DFT results

I4/mmm Ba2ZrO4(001) on P42/mnm MgF2(100); r2SCAN+rVV10; work per unit area to separate the interface into two free surfaces: 0.697 J/m^2; minimum atom–atom distance between film and substrate: 1.97 Å; interface dipole barrier: -2.77 eV
fcc Al (100)/orthorhombic SiS2 (010) stack; r2SCAN+rVV10; minimum atom–atom distance between film and substrate: 3.36 Å; interface dipole barrier: 0.195 eV